| Compound | Case | Functional | ¹⁷O A_iso [MHz] | Anisotropic ¹⁷O hyperfine coupling constant b (A∥ = a + 2b) [MHz] | Nuclear quadrupole coupling constant of ¹⁷O [MHz] | Spin density integrated over the atom's Voronoi cell [electrons] |
|---|---|---|---|---|---|---|
| alpha-quartz SiO₂ | P_{O}, charge 0, spin 1/2, about C1 symmetry, nucleus: O with 2 Si at 1.62 Å, 2.99 Å from the atom with the most spin | PBEsol on HSE06 geometries | -2.67 | -3.89 | -4.81 | 0.025 |